cation-deficient wurtzite ZnO with 6.25% of cation sites vacant to compensate Y on 12.5% of cation sites, no applied stress, one SQS realization with cell contents Zn39Y6O48, uniformly poled (one domain) by PBEsol (remark: the same calculation in r2SCAN+rVV10 missed its lab check) => d33 13.9 pm/V, d31 -5.8 pm/V, d15 -12.1 pm/V, d33,f with in-plane substrate clamping, along c 8.59 pm/V
ZrO2:(Al,Cl) in the polar Pca2₁ phase, 3.12% cation-site Al and 1.56% anion-site Cl, fully relaxed (zero stress), one Zr31AlO63Cl SQS realization, single ferroelectric domain, Voigt axes 1 ∥ long lattice vector and 3 ∥ P counted from fluorite by LDA (remark: not checked against measurements) => d33 -3.7 pm/V, d31 -1.6 pm/V, d32 -3.1 pm/V, d15 -2.8 pm/V, d24 8.8 pm/V, d33,f with in-plane substrate clamping, along c -5.27 pm/V
wurtzite ZnS with Mg on 4.17% of the cation sites, stress-free, one quasi-random Zn46Mg2S48 cell, single domain by r2SCAN (remark: not checked against measurements) => d33 2.0 pm/V, d31 -1.3 pm/V, d15 -3.9 pm/V, d33,f with in-plane substrate clamping, along c 1.24 pm/V
Hf0.5Zr0.5O2:(Al,F) in the polar Pca2₁ phase, 6.25% cation-site Al and 3.12% anion-site F, fully relaxed (zero stress), one Hf15Zr15Al2O62F2 SQS realization, single ferroelectric domain, Voigt axes 1 ∥ long lattice vector and 3 ∥ P counted from fluorite by r2SCAN+rVV10 (remark: not checked against measurements) => d33 -1.9 pm/V, d31 -4.8 pm/V, d32 -2.2 pm/V, d15 -4.9 pm/V, d24 6.9 pm/V, d33,f with in-plane substrate clamping, along c -3.90 pm/V
wurtzite-phase ZnO in which sulfur occupies 8.33% of the anion positions, Zn48O44S4 supercell, zero stress, monodomain by PBEsol (remark: the same calculation in r2SCAN+rVV10 missed its lab check) => d33 11.2 pm/V, d31 -5.7 pm/V, d15 -13.2 pm/V, d33,f with in-plane substrate clamping, along c 5.65 pm/V
Al–Y co-doped polar o-phase HfO2 (Pca2_1) with Al on 3.12% and Y on 3.12% of cation sites, compensated by vacancies on 1.56% of O sites, fully relaxed (zero stress), one Hf30AlYO63 SQS realization, single ferroelectric domain, Voigt axes 1 ∥ long lattice vector and 3 ∥ P counted from fluorite by r2SCAN+rVV10 (remark: not checked against measurements) => d33 -2.1 pm/V, d31 -3.5 pm/V, d32 -1.6 pm/V, d15 -2.7 pm/V, d24 7.5 pm/V, d33,f with in-plane substrate clamping, along c -3.57 pm/V
ZrO2:(Al,H) in the polar Pca2₁ phase, 3.12% cation-site Al and 1.56% anion-site H, fully relaxed (zero stress), one Zr31AlO63H SQS realization, single ferroelectric domain, Voigt axes 1 ∥ long lattice vector and 3 ∥ P counted from fluorite by PBEsol (remark: not checked against measurements) => d33 -3.1 pm/V, d31 -2.6 pm/V, d32 -3.0 pm/V, d15 -3.5 pm/V, d24 9.8 pm/V, d33,f with in-plane substrate clamping, along c -4.89 pm/V
polar orthorhombic (Pca21) Hf0.75Zr0.25O2 with Ba on 6.25% of the cation sites and compensating vacancies on 3.12% of the O sites, stress-free, one quasi-random Hf23Zr7Ba2O62 cell, single domain, axis 1 the long one and 3 along the polarization as counted from fluorite by r2SCAN+rVV10 (remark: not checked against measurements) => d33 -2.7 pm/V, d31 -2.0 pm/V, d32 -4.0 pm/V, d15 -3.6 pm/V, d24 5.2 pm/V, d33,f with in-plane substrate clamping, along c -4.58 pm/V
Sc/Mo co-substituted Pca2₁ HfO2 (Sc on 6.25% of cation sites, Mo on 3.12% of cation sites), fully relaxed (zero stress), one Hf29Sc2MoO64 SQS realization, single ferroelectric domain, Voigt axes 1 ∥ long lattice vector and 3 ∥ P counted from fluorite by r2SCAN (remark: not checked against measurements) => d33 -1.7 pm/V, d31 -5.7 pm/V, d32 -1.9 pm/V, d15 -4.3 pm/V, d24 6.9 pm/V, d33,f with in-plane substrate clamping, along c -3.65 pm/V
polar orthorhombic Pca21 phase of HfO2 with sulfur on 3.12% of the anion sites, fully relaxed (zero stress), Hf32O62S2 supercell, single ferroelectric domain, Voigt axes 1 ∥ long lattice vector and 3 ∥ P counted from fluorite by r2SCAN (remark: not checked against measurements) => d33 -2.3 pm/V, d31 -2.8 pm/V, d32 -2.1 pm/V, d15 -2.7 pm/V, d24 8.0 pm/V, d33,f with in-plane substrate clamping, along c -3.81 pm/V
polar orthorhombic (Pca21) HfO2 with Y on 12.5% of the cation sites, Ge on 6.25% of the cation sites and compensating vacancies on 3.12% of the O sites, stress-free, one quasi-random Hf26Y4Ge2O62 cell, single domain, axis 1 the long one and 3 along the polarization as counted from fluorite by HSE06 (remark: not checked against measurements; functionals disagree widely) => d33 -1.5 pm/V, d33,f with in-plane substrate clamping, along c -2.57 pm/V
Sr/Nb co-substituted Pca2₁ HfO2 (Sr on 6.25% of cation sites, Nb on 12.5% of cation sites), fully relaxed (zero stress), one Hf26Nb4Sr2O64 SQS realization, single ferroelectric domain, Voigt axes 1 ∥ long lattice vector and 3 ∥ P counted from fluorite by PBEsol (remark: not checked against measurements) => d33 -0.6 pm/V, d31 -5.3 pm/V, d32 -2.7 pm/V, d15 -2.2 pm/V, d24 11.3 pm/V, d33,f with in-plane substrate clamping, along c -3.02 pm/V
wurtzite-phase AlN in which arsenic occupies 2.08% of the anion positions, Al48N47As supercell, zero stress, monodomain by r2SCAN (remark: the same calculation in r2SCAN+rVV10 missed its lab check) => d33 5.1 pm/V, d31 -2.0 pm/V, d15 -2.5 pm/V, d33,f with in-plane substrate clamping, along c 3.97 pm/V
Si-substituted Pca2₁ Hf0.75Zr0.25O2, 3.12% of cation sites, fully relaxed (zero stress), one Hf23Zr8SiO64 SQS realization, single ferroelectric domain, Voigt axes 1 ∥ long lattice vector and 3 ∥ P counted from fluorite by r2SCAN (remark: not checked against measurements) => d33 -2.2 pm/V, d31 -6.1 pm/V, d32 -1.5 pm/V, d15 -7.5 pm/V, d24 10.9 pm/V, d33,f with in-plane substrate clamping, along c -3.97 pm/V
wurtzite Zn0.67Mg0.33O with La on 4.17% of the cation sites and compensating vacancies on 2.08% of the cation sites, stress-free, one quasi-random Zn29Mg16La2O48 cell, single domain by PBEsol (remark: the same calculation in r2SCAN+rVV10 missed its lab check) => d33 18.3 pm/V, d31 -7.8 pm/V, d15 -10.8 pm/V, d33,f with in-plane substrate clamping, along c 9.74 pm/V